Formula	Space group	Method	Mean radius of the first coordination shell around the chlorine site [Å]
CsSnCl2Br	Cm	DFT (PBEsol)	2.674
PNO2Cl6	C2/m	rVV10	2.193